{"formula": "NaInSe2", "sg": "R-3m", "case": "(10-17) surface", "xc": "r²SCAN", "surface energy σ [J/m^2]": 0.3}
{"formula": "orthorhombic Ge1 Mg2 S4", "sg": "Pnma", "xc": "r²SCAN", "heat of formation [eV per atom]": -1.2}
{"formula": "cubic B1 In1 Ti3", "sg": "Pm-3m", "xc": "r²SCAN+rVV10", "compression modulus [GPa]": 134}
{"formula": "sulvanite-type Cu3VTe4", "sg": "P-43m", "xc": "HSE06 with spin-orbit coupling where it matters, averaged at 300 K, over all directions", "average effective mass of holes with the HSE06 hybrid functional [mₑ]": 0.46}
{"formula": "rhombohedral Hf4 S8 Tl1", "sg": "R-3m", "xc": "r²SCAN+rVV10", "heat of formation [eV per atom]": -1.7}
{"formula": "orthorhombic Mn1 Os1", "sg": "Pmma", "xc": "r²SCAN", "D_calc [g/cc]": 15.15, "energy relative to competing phases [meV atom⁻¹]": 48, "cohesive energy per atom [eV per atom]": 5.73, "DOS at the Fermi level [per eV per atom]": 0.66}
{"formula": "monoclinic ordered Zr0.5Ti0.5Mn2", "sg": "C2/m", "xc": "r²SCAN", "elongation of the equilibrium crystal shape": 1.14, "equilibrium crystal shape (ECS) flatness": 1.02, "percentage area of the main crystallographic form in the equilibrium habit [%]": 19, "weighted surface energy of the Wulff shape [J/m^2]": 2.06, "5 nm particle formation energy [eV per atom]": 0.108, "sphericity of the Wulff shape": 0.95}
{"formula": "orthorhombic ordered Ga0.75Al0.25N", "sg": "Pmn2_1", "xc": "r²SCAN", "shear modulus [GPa]": 118, "Young's modulus [GPa]": 297}
{"formula": "Cu8In4Al4Te15I", "sg": "P1", "xc": "HSEsol", "magnetic moment per atom [μB/atom]": 0.0}
{"formula": "monoclinic B3 Dy1 Mg4 O10", "sg": "Cm", "case": "(010) slab", "xc": "HSE06, as a correction to r²SCAN+rVV10", "remark": "from the mean of two faces 1.0 eV apart; a learned potential puts a cut that couldn't be used 0.33 J/m² lower; the crystal distorts in a learned potential; 4f levels left out", "HSE06 depth of the valence band maximum below the vacuum level [eV]": 7.92, "HSE06 electron affinity [eV]": 1.94}
{"formula": "monoclinic C2 La2 N4 O1", "sg": "C2/c", "xc": "r²SCAN", "shear modulus [GPa]": 39, "Young's modulus [GPa]": 103}
{"formula": "Eu3CdO", "sg": "Pm-3m", "xc": "r²SCAN", "magnetic moment per atom [μB/atom]": 4.5}
{"formula": "tetragonal Ca2 N2 Zn1", "sg": "I4/mmm", "xc": "r²SCAN", "compression modulus [GPa]": 88}
{"formula": "tetragonal Fe4 Ga2 H1 Mn2", "sg": "P4/mmm", "xc": "r²SCAN", "D_calc [g/cc]": 7.76, "energy relative to competing phases [meV atom⁻¹]": 0, "cohesive energy per atom [eV per atom]": 3.82, "DOS at the Fermi level [per eV per atom]": 0.32}
{"formula": "hexagonal Al1 C2 Ta1 Ti2", "sg": "P6_3/mmc", "xc": "r²SCAN", "D_calc [g/cc]": 7.01, "energy relative to competing phases [meV atom⁻¹]": -12, "cohesive energy per atom [eV per atom]": 6.85, "DOS at the Fermi level [per eV per atom]": 0.38}
{"formula": "cubic Cu1 Li2 Sn1", "sg": "Fm-3m", "xc": "r²SCAN", "heat of formation [eV per atom]": -0.2}
{"formula": "rhombohedral Ca2 Li5 Zn12", "sg": "R-3m", "xc": "r²SCAN+rVV10", "shear modulus [GPa]": 34, "Young's modulus [GPa]": 85}
{"formula": "HgCdTeSe", "sg": "I212121", "case": "(012) surface", "xc": "r²SCAN+rVV10", "surface energy σ [J/m^2]": 0.3}
{"formula": "monoclinic As1 B1 F1 H4 N1 O4", "sg": "Cc", "xc": "G0W0@r²SCAN", "bandgap calculated with G0W0 [eV]": 8.51}
{"formula": "rhombohedral Dy2 Sb1 Se1", "sg": "R-3m", "xc": "r²SCAN+rVV10", "remark": "4f levels left out", "calculated VBM–CBM gap [eV]": 0.0}
{"formula": "orthorhombic As1 Ge2 Te3", "sg": "Immm", "xc": "r²SCAN+rVV10", "remark": "with most of the surface rearranged", "elongation of the equilibrium crystal shape": 1.05, "equilibrium crystal shape (ECS) flatness": 1.396, "percentage area of the main crystallographic form in the equilibrium habit [%]": 75, "weighted surface energy of the Wulff shape [J/m^2]": 0.17, "5 nm particle formation energy [eV per atom]": 0.097, "sphericity of the Wulff shape": 0.86}
{"formula": "orthorhombic Cd1 Ge1 Sr1", "sg": "Pnma", "case": "(101) slab", "xc": "r²SCAN", "E_ad (intact H2, r2SCAN) [eV]": -0.08}
{"formula": "Nb2Mo3Ga3", "sg": "P63/mcm", "case": "(10-11) surface", "xc": "r²SCAN", "surface energy σ [J/m^2]": 1.7}
{"formula": "TiWSi", "sg": "Pnma", "xc": "r²SCAN, from the Fermi surface", "⟨ħω_p⟩ [eV]": 3.22}